DFT results

compound & symmetry & method & result \\
\hline
YSc$_{3}$Cu$_{2}$ & Pmc2$_{1}$ & r2SCAN & mean Bader charge (Y) 1.30 e; mean Bader charge (Sc) 1.17 e; mean Bader charge (Cu) -2.41 e \\
FeSi-type ZrSb & - & r2SCAN & mean Bader charge (Zr) 1.24 e; mean Bader charge (Sb) -1.24 e \\